CoMn3Si4 [R3, no. 146] by r2SCAN+rVV10 -> elongation of the equilibrium shape 1.03, flatness of the equilibrium shape 1, mean surface energy of the equilibrium shape 2.10 J/m², formation energy of a 5 nm particle -0.182 eV per atom, sphericity of the equilibrium shape 0.96
TmPdGa2 [Cmcm] by DFT-r2SCAN -> formation energy -0.86 eV per atom
Ag8CeLa7O16 [R-3m, no. 166] by B3LYP -> net magnetic moment 0.03 μB per atom
MoK2O4 [C2/m, no. 12] by DFT-r2SCAN -> shear modulus 11 GPa, Young's modulus 29 GPa
TaTi15Pb16O48 [I4mm, no. 107] by DFT-r2SCAN -> shear modulus 45 GPa, Young's modulus 111 GPa
Cr2F5 [C2/c, no. 15] by r2SCAN+rVV10 -> formation energy -2.94 eV per atom
RhSr2 [P-3m1, no. 164] by DFT-r2SCAN -> density 4.04 g/cm³, energy above competing phases 132 meV/atom, cohesive energy 3.08 eV/atom, states at Fermi level 0.54 per eV per atom
HgAg2SiSe4 [I-42m, no. 121] by a fit to the RPA's screening (on r2SCAN's bands) -> inverse range of the screening 1.19 Å⁻¹
Sn15Pt16MoMg32 [P1, no. 1] by DFT-r2SCAN -> density 7.75 g/cm³, energy above competing phases 41 meV/atom, cohesive energy 3.70 eV/atom, states at Fermi level 0.27 per eV per atom
Al2SnTe [P-4m2] by DFT-HSE06 -> computed least direct gap 1.06 eV, computed band gap with spin-orbit coupling 0.80 eV
IrZnIn [Pnma] by DFT-r2SCAN -> volume 16.6 Å³ per atom
Mo7W24Ge [Fm-3m, no. 225], (211) surface by DFT-r2SCAN -> surface energy 3.48 J/m²